Calculated properties

| formula | functional | remark | upper limit of log10 k∞ (k∞ in s⁻¹) at 200 °C | upper limit of log10 k∞ (k∞ in s⁻¹) at 300 °C | upper limit of log10 k∞ (k∞ in s⁻¹) at 400 °C |
|---|---|---|---|---|---|
| gas-phase reaction InH3(OH2) → InH3 + H2O | a collision-limit estimate on PBE0-D3(BJ) | not checked against measurements | 10.8 | 11.5 | 12.0 |
| gas-phase reaction Ti(SMe)4 → Ti(SMe)3 + SMe | a collision-limit estimate on ωB97M-V//PBE0-D3(BJ) | not checked against measurements; unsure, as CCSD(T) disagrees | -10.8 | -5.6 | -2.0 |